Computed values

MS0 run on In2PbF4 in No. 139 finished: orientationally averaged effective hole mass (harmonic average) = 2.062 m₀
r2SCAN run on Rb2AuI in No. 123 finished: orientationally averaged effective hole mass (harmonic average) = 0.455 m₀
PBEsol run on NaLiSeO4 in No. 82 (remark: doubtful) finished: orientationally averaged effective hole mass (harmonic average) = 8.164 m₀
PBEsol run on GeSi4C5 in No. 160 finished: orientationally averaged effective hole mass (harmonic average) = 0.514 m₀, VRH shear modulus G = 178.4 GPa, VRH Young's modulus = 418.9 GPa, elastic constant C11 = 486.0 GPa, elastic constant C12 = 96.90 GPa
r2SCAN run on LiAl2S3I in No. 8 (remark: doubtful) finished: orientationally averaged effective hole mass (harmonic average) = 0.748 m₀
rSCAN run on ZnAlPSe in No. 160 finished: orientationally averaged effective hole mass (harmonic average) = 0.333 m₀
TASK run on MgBe2Zn2S5 in R3m finished: orientationally averaged effective hole mass (harmonic average) = 0.611 m₀
r2SCAN-L run on KRbMgZn2Se4 in No. 8 finished: orientationally averaged effective hole mass (harmonic average) = 1.170 m₀, formation energy referenced to the C2/m phases of Rb2MgZn2Se4 and K2MgZn2Se4 = 1.375 meV atom⁻¹
mTASK run on YScBi2O8 in No. 3 (remark: doubtful) finished: orientationally averaged effective hole mass (harmonic average) = 2.648 m₀
PBEsol run on LaIn2AuO6 in No. 2 (remark: doubtful) finished: orientationally averaged effective hole mass (harmonic average) = 1.954 m₀
AM05 run on Ra4SrO5 in No. 87 finished: orientationally averaged effective hole mass (harmonic average) = 0.905 m₀
PBEsol run on BaSrCu2S2F2 in No. 99 (remark: doubtful) finished: orientationally averaged effective hole mass (harmonic average) = 0.856 m₀
r2SCAN+rVV10 run on Sc2GeO5 in No. 36 finished: orientationally averaged effective hole mass (harmonic average) = 1.703 m₀
PBEsol run on BaRaCaWO6 in No. 216 (remark: doubtful) finished: orientationally averaged effective hole mass (harmonic average) = 2.047 m₀
PBEsol run on NaBeAs in P-6m2 finished: orientationally averaged effective hole mass (harmonic average) = 0.516 m₀, VRH shear modulus G = 29.23 GPa, VRH Young's modulus = 72.48 GPa, elastic constant C11 = 157.7 GPa, elastic constant C12 = 37.20 GPa
optB88-vdW run on Pb3S2Se in No. 63 finished: orientationally averaged effective hole mass (harmonic average) = 0.124 m₀
TASK run on Au3TaSe2Te2 in No. 35 finished: orientationally averaged effective hole mass (harmonic average) = 0.375 m₀
optPBE-vdW run on CaSiTeO6 in No. 149 (remark: doubtful) finished: orientationally averaged effective hole mass (harmonic average) = 3.861 m₀
mBEEF run on CdY4Se7 in No. 8 finished: orientationally averaged effective hole mass (harmonic average) = 0.579 m₀
LDA run on SnZn3SSe3 in No. 25 (remark: doubtful) finished: orientationally averaged effective hole mass (harmonic average) = 0.831 m₀
r2SCAN+rVV10 run on TlSnF3 in No. 148 finished: orientationally averaged effective hole mass (harmonic average) = 3.022 m₀, VRH shear modulus G = 2.41 GPa, VRH Young's modulus = 7.00 GPa, elastic constant C11 = 29.34 GPa, elastic constant C12 = 26.36 GPa
LDA run on Rb3LaCl6 in No. 148 finished: orientationally averaged effective hole mass (harmonic average) = 3.956 m₀
PBEsol run on Li2ZnGeTe4 in I-42m (remark: doubtful) finished: orientationally averaged effective hole mass (harmonic average) = 0.272 m₀
PBEsol run on BaAg2SiSe3S in No. 8 finished: orientationally averaged effective hole mass (harmonic average) = 0.406 m₀, frequency of the highest optical mode at Γ in the computed cell = 488.5 cm^-1, formation energy referenced to the I-42m phases of BaAg2SiSe4 and BaAg2SiS4 = 3.833 meV atom⁻¹
r2SCAN run on Al6PAs3Sb2 in P3m1 finished: orientationally averaged effective hole mass (harmonic average) = 0.290 m₀
optB88-vdW run on LaInS2 in No. 166 finished: orientationally averaged effective hole mass (harmonic average) = 0.344 m₀, VRH shear modulus G = 21.06 GPa, VRH Young's modulus = 54.13 GPa, elastic constant C11 = 75.26 GPa, elastic constant C12 = 25.16 GPa
r2SCAN run on Pb4SnS3Se2 in No. 107 (remark: doubtful: the gap is so narrow that the bands may be inverted) finished: orientationally averaged effective hole mass (harmonic average) = 0.195 m₀
r2SCAN run on CaZn2As2 in No. 164, -1% isotropic strain within the (0001) plane finished: orientationally averaged effective hole mass (harmonic average) = 0.185 m₀
TM run on Cs3ClI2 in No. 164 finished: orientationally averaged effective hole mass (harmonic average) = 1.695 m₀
optB88-vdW run on CaZnO2 in Cmcm finished: orientationally averaged effective hole mass (harmonic average) = 1.067 m₀
mBJ run on ZrGeO4 (zirconium germanate) in No. 65 finished: orientationally averaged effective hole mass (harmonic average) = 2.125 m₀
r2SCAN-L run on CdMg4S2Se3 in No. 160 finished: orientationally averaged effective hole mass (harmonic average) = 0.670 m₀